Calculated properties

LDA gives rock-salt-structured MgO with Mg-site Be substitution (4 in 16 f.u.) (one quasi-random cell, (001) film clamped to the lattice of VN, space group P1, pseudocubic axes a ≤ b) (remark: the same calculation in r2SCAN+rVV10 missed its lab check; the film keeps a shear from its dopants' order; r2SCAN+rVV10 missed a lab check of how strain shifts anatase's soft mode) a soft-mode share of the ionic permittivity along a of 0.10.